Simulation summary

Calculations on triclinic Ag₂InGaBr₄I₄ [P1] with r2SCAN+D3(BJ)-ATM yield a hole effective mass (harmonic mean over directions) of 1.479 m_0. With DFT (PBEsol), we obtain for orthorhombic BeMg₃Se₂Te₂ [Pmm2] (remark: doubtful) a hole effective mass (harmonic mean over directions) of 0.426 m_0. Calculations on BaCuAuF6 [C2] with DFT (PBEsol) (remark: doubtful: the gap is so narrow that the bands may be inverted) yield a hole effective mass (harmonic mean over directions) of 1.135 m_0. With HSE06+D3(BJ), we obtain for orthorhombic La₄TeSe₃Cl₄ [Fmm2] (remark: doubtful: it relaxed to a cell whose proportions differ from the given one's by over 8%) a hole effective mass (harmonic mean over directions) of 0.692 m_0, a maximum zone-centre phonon frequency ω_max of the modelled cell of 214.1 cm-1 and an energy of mixing ΔE_mix (reference states: LaSeCl and LaTeCl, both in space group Pmmn) of 18.36 meV per atom. Calculations on rhombohedral Tl₂ZrBr₆ [R3̄] with r2SCAN+rVV10 yield a hole effective mass (harmonic mean over directions) of 1.422 m_0. With DFT (PBEsol), we obtain for LiAg2NbSe3S [Cm] (remark: doubtful) a hole effective mass (harmonic mean over directions) of 0.722 m_0. With DFT (PBEsol), we obtain for rhombohedral ScZn₃InO₆ [R3m] a hole effective mass (harmonic mean over directions) of 1.415 m_0, a G_VRH of 49.06 GPa, a Hill Young's modulus EH of 132.7 GPa, a second-order elastic constant C11 of 233.1 GPa and a second-order elastic constant C12 of 144.4 GPa. Calculations on ScCuSSe [C2/m] with HISS yield a hole effective mass (harmonic mean over directions) of 0.369 m_0. With PBEsol+SOC, we obtain for rhombohedral AgTaCl₆ [R3̄] (remark: doubtful) a hole effective mass (harmonic mean over directions) of 2.620 m_0. With DFT (r2SCAN), we obtain for tetragonal Cs₂K₂OBr₂ [I4/mmm] (remark: doubtful) a hole effective mass (harmonic mean over directions) of 1.865 m_0. Calculations on AgInGeTeS3 [P1] with DFT (PBEsol) (remark: doubtful) yield a hole effective mass (harmonic mean over directions) of 0.966 m_0. With r2SCAN+D3(BJ)-ATM, we obtain for Rb2MgICl3 [Immm] a hole effective mass (harmonic mean over directions) of 1.272 m_0 and a maximum zone-centre phonon frequency ω_max of the modelled cell of 260.1 cm-1. With DFT (r2SCAN), we obtain for tetragonal CsHgF [P4/nmm] a hole effective mass (harmonic mean over directions) of 1.292 m_0. With DFT (LDA), we obtain for monoclinic CsRb₂K₂H₅ [C2/m] a hole effective mass (harmonic mean over directions) of 0.679 m_0. Calculations on MgCd3SeTe3 [Amm2] with BEEF-vdW yield a hole effective mass (harmonic mean over directions) of 0.232 m_0. Calculations on hexagonal LaCuO₂ [P6₃/mmc] with r2SCAN+D3(BJ)-ATM (remark: doubtful) yield a hole effective mass (harmonic mean over directions) of 2.080 m_0.